Computed values

Y3Ni3InSb2 (Imm2, no. 44), (100) surface, no spin | r2SCAN | E_vac − E_F 3.5 eV
YGe2 (I41/amd), (103) surface | PBEsol | E_vac − E_F 4.2 eV
Fe2BeAs2 (P21/m, no. 11), (10-2) surface | r2SCAN | E_vac − E_F 4.2 eV
Os2TiAl (P4/mmm), (110) surface | r2SCAN | E_vac − E_F 4.9 eV
Si2Te3 (P-31m), (0001) surface | r2SCAN+rVV10 | E_vac − E_F 4.7 eV
HfVMo (Imma, no. 74), (013) surface | r2SCAN | E_vac − E_F 3.9 eV
monoclinic Ni3Se4, (101) surface | r2SCAN+rVV10 | E_vac − E_F 5.3 eV
Cr3Re2C4 (R3m, no. 160), (0001) surface, no spin | PBEsol | E_vac − E_F 4.6 eV
MgCu2Si2 (I4/mmm, no. 139), (112) surface | PBEsol | E_vac − E_F 4.7 eV
half-Heusler TaIrGe, (110) surface | r2SCAN+rVV10 | E_vac − E_F 4.5 eV
TaMo (P4/nmm), (102) surface | r2SCAN | E_vac − E_F 4.7 eV
Au2Hg3 (P4132, no. 213), (210) surface | r2SCAN | E_vac − E_F 4.4 eV